Computed values

Q: What does DLPNO-CCSD(T)/CBS//B3LYP-D4 plus ωB97M-V/SMD solvation give for HO₂⁻ oxidation of the silicon–hydrogen bond of SiHF₂-H in aqueous medium (with 3 extra water molecules treated explicitly, 1 mol L⁻¹ etchant, oxidation via a multistep mechanism) (remark: this method missed its lab check; no saddle was found, so a constrained structure stands in for it)?
A: The Gibbs energy of the first transition state relative to the separated reactants (Si-O forms and H transfer, 25 °C) is 20.8 kJ/mol.

Task: estimate the r2SCAN on r2SCAN+rVV10 geometries result for a W atom (bonded to 6 C) of intact adsorbed W(CO)6 on bare Si(100) in the p(2×2) buckled-dimer reconstruction (adsorbed at an areal density of 0.85/nm²) (remark: at best metastable, as a reacted form is lower).
Answer: Bader charge of W (ground state) 1.61 e, Bader charge of W (with the core hole, counting its charge) 1.32 e and adsorbate's gain of Bader electrons with the core hole (which overstates the charge transfer) 0.27

Q: What does ωB97M-V//r2SCAN+rVV10 give for an inhibitor layer of 1-octanethiol (bound by OctSH + OH* → C8H17S* + H2O) on amorphous Al2O3 with 7.2 OH per nm² (1.11 nm² cell) (remark: r2SCAN+rVV10 missed its lab check on layers' densities and losses; one patch of a glass that a learned potential made; the slab has a lower form)?
A: The reaction energy per added molecule (from 0 to 0.9 per nm²) is -0.42 eV, the reaction energy per added molecule (from 0.9 to 1.8 per nm²) is -0.26 eV, the reaction energy per added molecule (from 1.8 to 2.7 per nm²) is -0.23 eV and the reaction energy per added molecule (from 2.7 to 3.6 per nm²) is -0.23 eV.

Q: What does transition-state theory on HSE06-D3(BJ)//r2SCAN+rVV10 give for Mo(C6H6)2 adsorbed on a-HfO₂ (6.7 OH/nm²) (in-plane cell area 1.19 nm²) (remark: not checked against measurements; a structure isn't fully relaxed; one patch of a glass that a learned potential made)?
A: The Arrhenius activation energy of molecular desorption (250 °C) is 1.25 eV, the log10 of the rate constant of molecular desorption in s⁻¹ (150 °C) is 1.5, the log10 of the rate constant of molecular desorption in s⁻¹ (250 °C) is 4.4, the log10 of the rate constant of molecular desorption in s⁻¹ (350 °C) is 6.3 and the log10 of the rate constant of molecular desorption in s⁻¹ (450 °C) is 7.7.

Q: What does HSE06 give for a defect pair of a zinc-on-gallium antisite and a nitrogen dopant on an oxygen site in monoclinic indium gallium zinc oxide (InGaZnO₄) in #10 (Ga and Zn ordered in rows, charge +1, spin 1/2, on the O site with 2 Ga and 2 Zn at a mean 1.99 Å, about Cs symmetry, nucleus: Zn with 4 O at 1.98 to 2.20 Å and 1 N at 2.20 Å, 2.2 Å from the atom with the most spin, mean of 2 alike) (remark: this charge is never the stable one; the isotropic part lacks core polarization)?
A: The principal ⁶⁷Zn hyperfine value (smallest in size) is 7.56 MHz, the principal ⁶⁷Zn hyperfine value (middle in size) is 8.77 MHz and the principal ⁶⁷Zn hyperfine value (largest in size) is 19.3 MHz.

Task: estimate the r2SCAN + one-dimensional multiphonon theory with HSE06 coupling result for Ga on Si's site next to a vacancy of Si in zinc-blende SiGe in F-43m (an ordered alloy, net spin 1 μB at charge 0 and 0 μB at charge -1) (remark: the same atoms are lower as another defect; the spin is unsure; may be a broken-symmetry spin state; from an extrapolated curve; other routes probably dominate; such values missed their lab check badly, and real capture can be far faster).
Answer: direct multiphonon capture cross-section at 300 K (hole capture at charge -1) 1.5e-14 cm²

Task: estimate the B3LYP-D4/C-PCM with no outer waters result for aqueous-phase [Ga(C₃H₃NS)(H₂O)₅]3+ (octahedral, singlet, ligand bound by 1 ring N; ligand, in any protonation state: thiazole).
Answer: highest harmonic wavenumber 3784 cm-1

Task: estimate the transition-state theory on HSE06-D3(BJ)//r2SCAN+rVV10 result for MoCl5 adsorbed on a full inhibitor layer of butanethiol (bound by BuSH + OH* → C4H9S* + H2O; 4.1 per nm²), less one molecule per cell, on a-MoO₃ surface (4.1 OH nm⁻²) representing the native oxide of molybdenum (in-plane cell area 1.46 nm²) (remark: not checked against measurements; one patch of a glass that a learned potential made; with estimated vibrations).
Answer: Arrhenius activation energy of molecular desorption (400 °C) 1.04 eV, log10 of the rate constant of molecular desorption in s⁻¹ (250 °C) 7.8, log10 of the rate constant of molecular desorption in s⁻¹ (400 °C) 10.0 and log10 of the rate constant of molecular desorption in s⁻¹ (550 °C) 11.4

Task: estimate the PBE0-D3(BJ)//ωB97X-D3(BJ) result for the gas-phase dissociative ionization e⁻ + HfCl3(dmp) → HfCl2(dmp)⁺ + Cl + 2 e⁻ (dmp: 3-dimethylaminopropyl) (remark: not checked against measurements).
Answer: thermochemical threshold energy at 0 K 10.45 eV

Task: estimate the LAK on r2SCAN geometries result for an O atom (bonded to 2 In and 2 Zn; 2.62 Å from the defect) at an O vacancy holding two H (charge +2; as one H on metal and a hydroxyl; the missing O was bonded to 2 In and 1 Ga; nearest metals Ga at 1.7 Å, In at 2.1 Å, Zn at 3.2 Å, In at 3.3 Å and Zn at 3.4 Å) in amorphous multicomponent oxide with In, Ga and Zn cations in a mole ratio of 5:1:6 (remark: such values missed their lab check; a learned potential made the glass; the sign means little, as η is near 1).
Answer: quadrupole coupling C_Q of ¹⁷O -1.95 MHz

Q: What does HSE06 at r2SCAN's lattice give for a defect pair of a vacancy on the yttrium sublattice and a silicon dopant on an yttrium site in cubic Y₂O₃ (charge -2, C1 symmetry, local vibrational mode: the 2nd highest of 4, mainly a stretch of O-Si) (remark: its lab check passed, but had no case like this)?
A: The harmonic wavenumber is 779 cm-1.

Task: estimate the DD-PBE0 on r2SCAN+rVV10 geometries result for perovskite-type SrHfO₃ in which aluminum replaces 1 of the hafnium atoms and fluorine replaces 1 of the oxygen atoms in 8 formula units (most stable arrangement identified, P1 cell fully relaxed at 0 GPa) (remark: not checked against measurements).
Answer: calculated band gap 6.25 eV

Task: estimate the r2SCAN+rVV10 result for the reaction MoCl5 → MoCl4* + Cl* at a full inhibitor layer of thiophene (bound by thiophene → C4H4S*; 2.7 per nm²) on bare W(110) slab (in-plane cell area 1.48 nm²) (remark: not checked against measurements).
Answer: reaction energy (from the separated reactants to the adsorbed products) -2.05 eV

Q: What does transition-state theory on rev-vdW-DF2//r2SCAN+rVV10 give for the reaction O-H* + MoO2Cl2 → O-MoO2Cl* + HCl at a full inhibitor layer of (3-aminopropyl)triethoxysilane (bound by APTES + H* → SiC7H18NO2* + C2H6O; 1.4 per nm²) on a-SiO₂ (4.1 OH/nm²) (in-plane cell area 1.45 nm², pressure of the gas 10 Pa) (remark: not checked against measurements; an unconfirmed saddle; one patch of a glass that a learned potential made; the slab has a lower form; with estimated vibrations)?
A: The Arrhenius activation energy of the reaction from the adsorbed state (400 °C) is 1.14 eV, the log10 of the rate constant of the reaction from the adsorbed state in s⁻¹ (400 °C) is 4.7, the log10 of the reverse rate constant in s⁻¹ (400 °C) is 12.2 and the log10 of the reaction probability per collision (400 °C) is -8.0.

Task: estimate the ωB97M-V//ωB97X-D3(BJ) result for gaseous CaS (name: calcium monosulfide).
Answer: change in the cation's energy on relaxing from the neutral's geometry -0.20 eV and change in the anion's energy on relaxing from the neutral's geometry -0.10 eV

Q: What does r2SCAN+rVV10 give for a pseudomorphic Fe overlayer on Ir(111) (remark: this method missed its lab check on wetting)?
A: The energy per atom to add monolayer 1 from the unstrained bulk metal (negative if it wets) is -0.04 eV, the energy per atom to add monolayer 2 from the unstrained bulk metal is -0.02 eV, the energy per atom to add monolayer 3 from the unstrained bulk metal is 0.14 eV, the change in surface energy from the first monolayer, against the bulk metal is -0.10 J/m², the binding energy per atom of the first monolayer against free atoms (positive if bound) is 4.92 eV and the energy per atom to bury the first monolayer under the substrate's top layer is -0.35 eV.

Task: estimate the LC-ωPBE-D3(BJ)/SMD//B3LYP-D4 result for the oxidative attack of H₂O₂ together with NH₃ on the Si–Si bond of the silicon model cluster Si(SiH₃)(OH)₂-SiH₃ in water (3 extra explicit H2O, preassociated etchant at 1 mol/L, multistep oxidation) (remark: this method missed its lab check).
Answer: Gibbs energy of the reactant complex relative to the separated reactants (25 °C) 13.9 kJ/mol, Gibbs energy of the first transition state relative to the separated reactants (Si-O forms, 25 °C) 54.4 kJ/mol, Gibbs energy of the intermediate relative to the separated reactants (adduct, 25 °C) 30.4 kJ/mol, Gibbs energy of the second transition state relative to the separated reactants (Si-O forms, Si-Si breaks, O-O breaks and H transfer, 25 °C) 62.1 kJ/mol and Gibbs energy of the product complex relative to the separated reactants (25 °C) -523.1 kJ/mol

Task: estimate the RPBE//rev-vdW-DF2 result for cyclo[CCHCH(O)CHCH]* + * → cyclo[CCCH(O)CHCH]* + H* over Mo(321) (remark: not checked against measurements).
Answer: reaction energy (each species adsorbed separately) -0.97 eV

Q: What does RPBE + dilute-defect thermodynamics give for a silicon-on-cobalt antisite in cubic cobalt silicide (CoSi₂) in #225 (remark: not checked against measurements)?
A: The effective formation energy at low temperature (stoichiometric crystal) is 0.54 eV.

Task: estimate the r2SCAN result for an O atom (bonded to 2 In and 1 Ga; 2.71 Å from the defect) at an O vacancy (charge 0; the missing O was bonded to 2 In and 2 Zn; nearest metals Zn at 1.6 Å, In at 1.7 Å, In at 2.4 Å, Zn at 2.4 Å and Zn at 3.7 Å) in amorphous multicomponent oxide with In, Ga and Zn cations in a mole ratio of 2:1:3 (remark: not checked against measurements; a learned potential made the glass; with the core hole its sign may differ).
Answer: initial-state O 1s binding-energy shift (relative to its element's mean in the defect-free film) -0.37 eV and initial-state O 1s binding-energy shift (relative to the same atom without the defect) -0.08 eV

Q: What does RPBE//rev-vdW-DF2 give for an adlayer of Me-amd on Co(0001) (0.85 nm² cell, Me-amd: N,N'-dimethylacetamidinate) (remark: not checked against measurements)?
A: The mean formation energy per adsorbate (1.2 per nm², against CH4(g), NH3(g) and H2(g)) is 5.42 eV, the mean formation energy per adsorbate (2.4 per nm², against CH4(g), NH3(g) and H2(g)) is 5.60 eV and the mean formation energy per adsorbate (3.5 per nm², against CH4(g), NH3(g) and H2(g)) is 6.15 eV.

Task: estimate the r2SCAN result for wurtzite-structure GaN with 4.17% of its cation sites occupied by B ((0001) growth plane, -1% biaxial strain, one quasi-random Ga₄₆B₂N₄₈ simulation cell, free of domain walls) (remark: not checked against measurements).
Answer: elastic constant C11 389 GPa, elastic constant C12 149 GPa, elastic constant C13 101 GPa, elastic constant C33 429 GPa and elastic constant C44 99 GPa

Task: estimate the harmonic transition-state theory on r2SCAN+rVV10//rev-vdW-DF2 result for RuO₃(OH)* → RuO₄* + H* on Ru(0001) (remark: the same calculation in rev-vdW-DF2 missed its lab check on barriers).
Answer: log10 of the forward rate constant in s⁻¹ (200 °C) 3.9, log10 of the forward rate constant in s⁻¹ (300 °C) 5.5, log10 of the forward rate constant in s⁻¹ (400 °C) 6.7 and log10 of the backward rate constant in s⁻¹ (300 °C, per site at unit coverages) 4.9

Q: What does scalar-relativistic r2SCAN give for an isolated Cl⁰–Sb⁰ atom pair (lowest electronic state located, positive if the negative end points away from Sb)?
A: The dipole moment (0.6 Å apart) is -1.58 D, the dipole moment (0.7 Å apart) is -1.14 D, the dipole moment (0.8 Å apart) is -0.56 D, the dipole moment (0.9 Å apart) is -0.82 D, the dipole moment (1 Å apart) is -1.43 D and the dipole moment (1.1 Å apart) is -2.04 D.